Calculated properties

## bare C54-TiSi2(001) versus amorphous HfO2 with 6.7 OH per nm², initial uptake of tetrakis(dimethylamido)hafnium after the inhibitor butanethiol (100 Pa; a layer with a one-molecule gap in each cell wherever it stays), precursor at 10 Pa
transition-state theory on rev-vdW-DF2//r2SCAN+rVV10 (no better than guessing on published processes) results
remark: this method missed its lab check on sticking probabilities; first steps on ideal surfaces, not a film's selectivity; one patch of a glass that a learned potential made; the limits are for a further step that takes 1 s or no time; the slab has a lower form; this approach missed its lab check on selectivity; uptake on HfO2 is rough; uptake on TiSi2(001) is rough
lower limit of lg(r_TiSi2(001)/r_HfO2) at 150 °C: -31.1
lower limit of lg(r_TiSi2(001)/r_HfO2) at 250 °C: -27.3
upper bound on log10(r_TiSi2(001)/r_HfO2) at 150 °C: -30.1
upper bound on log10(r_TiSi2(001)/r_HfO2) at 250 °C: -24.6